DFT results

NiAs-type vanadium monophosphide; r²SCAN; bare plasma frequency ω_pl: 2.54 eV; r.m.s. Fermi speed: 2.94 ×10⁵ m/s; electrical resistivity times electron MFP: 24.9 ×10⁻¹⁶ Ω m²; minimum unscreened plasma frequency: 2.20 eV; plasma frequency along the direction where it is highest: 3.09 eV; ρλ product along the best axis: 17.5 ×10⁻¹⁶ Ω m²
Sr3TcN3 (R-3); r²SCAN; bare plasma frequency ω_pl: 0.68 eV; r.m.s. Fermi speed: 1.80 ×10⁵ m/s; electrical resistivity times electron MFP: 200 ×10⁻¹⁶ Ω m²; minimum unscreened plasma frequency: 0.68 eV; plasma frequency along the direction where it is highest: 0.69 eV; ρλ product along the best axis: 197 ×10⁻¹⁶ Ω m²
CaRh4In3 (P4/mmm); r²SCAN; bare plasma frequency ω_pl: 3.85 eV; r.m.s. Fermi speed: 7.82 ×10⁵ m/s; electrical resistivity times electron MFP: 27.4 ×10⁻¹⁶ Ω m²; minimum unscreened plasma frequency: 3.51 eV; plasma frequency along the direction where it is highest: 4.01 eV; ρλ product along the best axis: 26.1 ×10⁻¹⁶ Ω m²
CoMn2Te4 (Fd-3m); r²SCAN; bare plasma frequency ω_pl: 2.63 eV; r.m.s. Fermi speed: 3.96 ×10⁵ m/s; electrical resistivity times electron MFP: 30.2 ×10⁻¹⁶ Ω m²; current spin polarization: 48 %
Co3Mn3S8 (R-3m); r²SCAN; bare plasma frequency ω_pl: 1.38 eV; r.m.s. Fermi speed: 1.92 ×10⁵ m/s; electrical resistivity times electron MFP: 58.1 ×10⁻¹⁶ Ω m²; minimum unscreened plasma frequency: 1.25 eV; plasma frequency along the direction where it is highest: 1.61 eV; ρλ product along the best axis: 44.3 ×10⁻¹⁶ Ω m²
Y4PSe3 (I4/mmm); r²SCAN; bare plasma frequency ω_pl: 4.97 eV; r.m.s. Fermi speed: 7.84 ×10⁵ m/s; electrical resistivity times electron MFP: 16.5 ×10⁻¹⁶ Ω m²; minimum unscreened plasma frequency: 3.14 eV; plasma frequency along the direction where it is highest: 5.67 eV; ρλ product along the best axis: 12.9 ×10⁻¹⁶ Ω m²
NbSn (P2_13); r²SCAN; bare plasma frequency ω_pl: 3.48 eV; r.m.s. Fermi speed: 4.78 ×10⁵ m/s; electrical resistivity times electron MFP: 19.9 ×10⁻¹⁶ Ω m²
Sr3BiTe4 (I4/mmm); r2SCAN+rVV10; bare plasma frequency ω_pl: 3.97 eV; r.m.s. Fermi speed: 13.7 ×10⁵ m/s; electrical resistivity times electron MFP: 42.6 ×10⁻¹⁶ Ω m²; minimum unscreened plasma frequency: 0.17 eV; plasma frequency along the direction where it is highest: 4.86 eV; ρλ product along the best axis: 28.4 ×10⁻¹⁶ Ω m²
Y6Al2ON (Fm-3m); r²SCAN; bare plasma frequency ω_pl: 3.37 eV; r.m.s. Fermi speed: 4.41 ×10⁵ m/s; electrical resistivity times electron MFP: 20.0 ×10⁻¹⁶ Ω m²
NbPt6Al (P4/mmm); r²SCAN; bare plasma frequency ω_pl: 1.99 eV; r.m.s. Fermi speed: 3.30 ×10⁵ m/s; electrical resistivity times electron MFP: 45.0 ×10⁻¹⁶ Ω m²; minimum unscreened plasma frequency: 1.94 eV; plasma frequency along the direction where it is highest: 2.09 eV; ρλ product along the best axis: 39.6 ×10⁻¹⁶ Ω m²
AgIn (P2_1/m); r²SCAN; bare plasma frequency ω_pl: 7.44 eV; r.m.s. Fermi speed: 12.6 ×10⁵ m/s; electrical resistivity times electron MFP: 11.6 ×10⁻¹⁶ Ω m²; minimum unscreened plasma frequency: 6.58 eV; plasma frequency along the direction where it is highest: 7.99 eV; ρλ product along the best axis: 10.3 ×10⁻¹⁶ Ω m²
HfPt7Ge2 (I4/mmm); r²SCAN; bare plasma frequency ω_pl: 4.22 eV; r.m.s. Fermi speed: 6.65 ×10⁵ m/s; electrical resistivity times electron MFP: 19.9 ×10⁻¹⁶ Ω m²; minimum unscreened plasma frequency: 3.80 eV; plasma frequency along the direction where it is highest: 4.42 eV; ρλ product along the best axis: 18.8 ×10⁻¹⁶ Ω m²